DFT results

r2SCAN on HSE06 geometries run on ZnGaInO₄ (P2/m, #10), point defect v_{Zn}, Ga and Zn ordered in rows, charge -1, spin 1/2, about Cs symmetry, nucleus: In with 6 O at 2.13 to 2.21 Å, 2.2 Å from the atom with the most spin (remark: this charge is never the stable one) finished: ¹¹⁵In nuclear quadrupole coupling constant = 142 MHz, net spin within the atom's Voronoi cell = -0.006 electrons
PBE0-D3(BJ)/SMD//B3LYP-D4 run on aqueous oxidation of the Si-Si bond of Si(OH)3-SiH3 (a cluster model of silicon) by peracetic acid with HF, extra explicit H2O: 3, etchant: 1 M and preassociated, oxidation: multistep (remark: this method missed its lab check) finished: maximum Gibbs energy rise from the reactants or any minimum to a later transition state at 25 °C = 68.3 kJ/mol, log10 k (Eyring, per bond, k in s⁻¹, 25 °C, 1 M preassociated etchant) = 0.8
CCSD(T)//ωB97X-D3(BJ) run on gas-phase dissociative electron attachment e⁻ + BH2(OMe) → BH2⁻ + OCH3 (remark: not checked against measurements; a ground state's spin is unsure) finished: thermodynamic energy threshold E_thr at 0 K = 5.77 eV
r²SCAN run on AlN (P6₃mc, #186), Frank–Shockley partial dislocation, b = 1/6⟨2-203⟩, ξ = ⟨11-20⟩, SF plane (0001), best core geometry from the search, dipole configuration under periodic boundary conditions, core spacing 16 Å (remark: the same calculation in HSE06 missed its lab check) finished: topmost filled level over both cores, measured from the top of the bulk valence band, at a bulk gap of 4.91 eV = 2.06 eV, E_LUMO − E_VBM(bulk), lowest over both cores (bulk Eg = 4.91 eV) = 3.12 eV
r²SCAN run on α-Ti (P6₃/mmc, #194), vacancy-assisted diffusion of substitutional Ge on Ti sites, path: the lowest for long-range travel within one plane finished: activation energy for migration = 0.98 eV
ωB97X-D3(BJ) run on gaseous BMe3(NCMe)⁻, doublet, anion of: (acetonitrile)trimethylboron finished: net Hirshfeld charge on the B atom = 0.04 e, sum of Hirshfeld atomic charges within each CH3 ligand = -0.22 e, Hirshfeld charge on the acetonitrile ligand = -0.37 e, Hirshfeld Nα − Nβ for the B atom = 0.04, Hirshfeld spin population per CH3 ligand = 0.03, Hirshfeld spin population on the acetonitrile ligand = 0.92
r2SCAN+rVV10 run on fluorinated α-Al₂O₃ (0001) surface with 15.3 bridging F/nm², after uptake of 4.4 HF/nm², removal of one surface atom as AlF3(g), A = 1.37 nm² per surface cell (remark: not checked against measurements; a rebuilt layer, which a real surface needn't reach; an upper bound) finished: energy cost of removal at the easiest site found, with any ligands abstracted from the surface = 3.40 eV
HSE06 on r2SCAN+rVV10 geometries run on wurtzite AlN with Y on 16.7% of the cation sites, (0001) film at -3% biaxial strain, one quasi-random Al40Y8N48 cell (remark: this method missed its lab check) finished: calculated band gap (counting any defect levels) = 4.7 eV
r2SCAN+rVV10 run on amorphous fluorinated silicon oxide (SiOF) with 7 at.% fluorine (simulation cell Si₃₆F₈O₆₈), reaction Si-F + HBr → Si-Br + HF of one molecule with one Si-F bond, for one reaction site picked to give a low-energy transition state, where F bonded to 1 Si is displaced from Si bonded to 1 F and 3 O, breaking a 1.58 Å bond (remark: this method missed its lab check on reaction energies; the glass is a bond-switching model) finished: reaction energy (relative to the gas-phase molecule and pristine glass, by-product in the gas phase, negative if exothermic) = 0.52 eV
HSE06 run on CuAu-ordered GaAlAs2 (P-4m2), Er on Ga's site, an ordered alloy finished: single stable charge state of the dopant = 0.00 e
transition-state theory on r2SCAN+rVV10 run on a-SiO₂ slab with 4.1 surface OH per nm², butylsilane adsorbed, in-plane cell area 1.45 nm², pressure of the gas 10 Pa (remark: not checked against measurements; one patch of a glass that a learned potential made; the slab has a lower form) finished: log₁₀ of the equilibrium fractional surface coverage of the undissociated molecule at 250 °C, reactions excluded = -7.2
r2SCAN-D4//ωB97X-D3(BJ) run on gas-phase ion-pair dissociation e⁻ + SnFCl → SnF⁺ + Cl⁻ + e⁻ (remark: not checked against measurements) finished: thermodynamic energy threshold E_thr at 0 K = 7.86 eV
r2SCAN on PBEsol geometries run on amorphous Ta60Si15N25, melt-quenched (remark: a learned potential made the glass) finished: estimated proportion of the projected density of states (PDOS) at EF due to Ta = 92 %, estimated proportion of the projected density of states (PDOS) at EF due to Si = 3 %, estimated proportion of the projected density of states (PDOS) at EF due to N = 5 %
r²SCAN run on CoSi (P2₁3, #198), F at a vacancy trap on the Si sublattice, F coordinated by 6 Co and 3 Si finished: d_min(F-Co) = 2.10 Å, d_min(F-Si) = 2.64 Å, F–vacancy distance (vacancy on the nearest ideal Si site) = 0.41 Å
LC-ωPBE-D3(BJ)/SMD//B3LYP-D4 run on Si(OH)₂(CH₃)(OSiH₃) + NH₂OH reaction yielding Si(OH)₂(CH₃)(ONH₂) + SiH₃(OH) in water, 1 M undissociated species in pure water, implicit solvent only (remark: checked against only a few measurements) finished: reaction free energy at 25 °C = 21.3 kJ/mol
CCSD(T)//ωB97X-D3(BJ) run on dissociation of gaseous Mo(C₂H₄)(CO)₂ into Mo(CO)₂ and C₂H₄ (remark: not checked against measurements; some of this molecule's thresholds have a large triples correction; a ground state's spin is unsure) finished: 0 K bond dissociation energy = 1.98 eV
r2SCAN ΔSCF on r2SCAN+rVV10 geometries run on clean Ir(111), surface Ir atom (bonded to H and 9 Ir; level with the adsorbate-free surface's top heavy atom; one of 2 alike) beside reacted PH3 (split into PH2 (on Ir) and H (on Ir)), surface coverage 0.98 nm⁻² (remark: its lab check passed, but had no case like this; other products may be lower) finished: binding energy Eb of the iridium 4f7/2 level with respect to the Fermi energy after calibration to one experimental line = 60.30 eV, binding energy offset of the iridium 4f7/2 photoemission peak from the substrate's own peak = -0.51 eV, initial-state contribution to the Ir 4f7/2 core-level shift relative to the substrate peak = -0.50 eV, core-hole screening contribution to the Ir 4f7/2 BE shift relative to the substrate signal = -0.01 eV
harmonic transition-state theory on RPBE//rev-vdW-DF2 run on Al-terminated γ-TiAl(110) surface reaction Ti(CH₃)Cl₃* + Al(N(CH₃)₂)2* → Ti(CH₃)Cl₂* + Al(N(CH₃)₂)2Cl* (remark: may include the slab's own magnetism; close to its periodic image, so may depend on the cell's size) finished: log10(k_rev/s⁻¹) at 300 °C, per site at unit coverages = 8.1
PBEsol on r2SCAN+rVV10 geometries run on free-standing (101) slab of polar orthorhombic (Pca21) HfO₂ with 8 cation layers, biaxially strained by -3%, bare surfaces, polar axis [001], surface polarity assigned as cut (remark: not checked against measurements; the film left that phase as it relaxed, and what it became depends on the search) finished: slab excess energy over the equally strained bulk, divided by the combined area of both faces = 1.787 J/m2, relative energy (unstrained monoclinic P21/c bulk taken as zero) = 617.8 meV per cation, vacuum level on the side the polarization points toward minus that on the opposite side = 0.00 eV
r2SCAN+rVV10 on rescaled rev-vdW-DF2 geometries run on substitutional C on one Si site 1.4 Å below the Si-terminated NiSi₂(111) surface, C moves off-site on relaxation (remark: the same calculation in rev-vdW-DF2 missed its lab check on pure metals; metastable, as a structure with a displaced host atom lies lower; reference state: a whole plane shifted sideways, so it may depend on the slab's size) finished: segregation energy E_seg with respect to the same type of site at a depth of 4.6 Å (negative if this site is favoured) = -0.18 eV
r2SCAN+rVV10//rev-vdW-DF2 run on dissociation of adsorbed Al(N(CH₃)₂)Cl₂ into adsorbed AlCl₂ and adsorbed N(CH₃)₂ on Al/Sc-terminated Al₃Sc(111) (remark: the same calculation in rev-vdW-DF2 missed its lab check) finished: activation energy (Ea) relative to the adsorbed reactant state = 0.87 eV, apparent activation barrier, referenced to the gas-phase reactant = -1.26 eV
r2SCAN+rVV10 run on isolated slab with 3 metal-atom layers built from bulk P21/c ZrO₂ in the (1̄11) orientation, lattice relaxed parallel to the surface, original as-cut areas, both faces bare (remark: not checked against measurements) finished: mean bond length in cation plane 1 from each surface, averaged over both sides = 2.112 Å, mean bond length in cation plane 2 from each surface, averaged over both sides = 2.134 Å
transition-state theory on rev-vdW-DF2//r2SCAN+rVV10 (no better than guessing on published processes) run on TiN(100) (bare) versus OH-terminated a-SiO₂ at 4.1 per nm², initial uptake of WF6 after the inhibitor acetylacetone (enol) (100 Pa; a full layer wherever it stays), partial pressure of the precursor: 10 Pa (remark: this method missed its lab check on sticking probabilities; first steps on ideal surfaces, not a film's selectivity; one patch of a glass that a learned potential made; the limits are for a further step that takes 1 s or no time; the slab has a lower form; this approach missed its lab check on selectivity; uptake on TiN(100) may be too high) finished: lower limit of log10(uptake rate on TiN(100) / uptake rate on SiO₂) at 550 °C = -9.1, upper estimate of the log10 relative uptake rate, TiN (100) versus SiO₂, at 550 °C = -7.7
r2SCAN-D4//PBE0-D3(BJ) run on gas-phase reaction P(NHtBu)3 → P(NHtBu)2 + NHtBu (remark: not checked against measurements) finished: reaction enthalpy for bond cleavage at 298 K = 282.7 kJ/mol